First-principles data

Ge7Si (space group C2/m, #12), neutral germanium-site vacancy (V_Ge) (site 4 of 5), Ge-rich environment, 32 atoms per supercell by PET-MAD-S 1.6 (machine-learned potential) => E_f 2.8 eV
(100)-oriented GeO4Si surface (space group P2_1, #4), 4.4 Å thick layer by HSE06@PBE => CBM depth below vacuum 3.6 eV
lithium arsenide (Li3As) (space group Fm-3m, #225) by HSEsol => calculated widest band gap in the vicinity of the Fermi level 1.789 eV, calculated HOMO-LUMO energy gap ΔE_HL 1.789 eV
B2CTe (space group R3m, #160), sheet, thickness of 4 layers by DFT (LDA) => density of states N(E) averaged over approximately E_F ± 0.2 eV 0.237 states/eV per atom